| Crystal | Symmetry | Case | Functional | Remark | Result |
|---|---|---|---|---|---|
| 3R-moly disulfide | #160 | substitutional Ru on the Mo site (Ru$_{Mo}$) | DD-RSH-CAM | - | highest stable charge 1 e |
| Ru(0001), with a full layer of H in fcc hollows versus methylated amorphous SiO2 (a model of SiOCH), with 2.8 Si-CH3 and 1.4 OH per nm² | - | initial uptake of bis(ethylcyclopentadienyl)ruthenium with no inhibitor, P$_{prec}$ = 10 Pa | transition-state theory on rev-vdW-DF2//r²SCAN+rVV10 (no better than guessing on published processes) | this method missed its lab check on sticking probabilities; first steps on ideal surfaces, not a film's selectivity; one patch of a glass that a learned potential made; the slab may have a lower form; this approach missed its lab check on selectivity; uptake on H-covered Ru may be too high; uptake on SiOCH may be too high | log10 of the uptake rate on H-covered Ru over that on SiOCH (250 °C) 4.6; log10 of the uptake rate on H-covered Ru over that on SiOCH (350 °C) 3.2 |
| CH$_3$CH$_2$CH$_2$CH$_2$* → CH$_3$CH$_2$CH$_2$CH* + H* on Ru/Si-terminated RuSi(110) with the CsCl structure | - | - | rev-vdW-DF2 | not checked against measurements | reaction energy (each species adsorbed separately) 0.47 eV |
| gas-phase reaction RuH(PF$_3$)$_2$⁻ → RuH(PF$_3$) + PF$_3$⁻ | - | - | ωB97M-V//ωB97X-D3(BJ) | not checked against measurements | dissociation energy at 0 K 4.01 eV |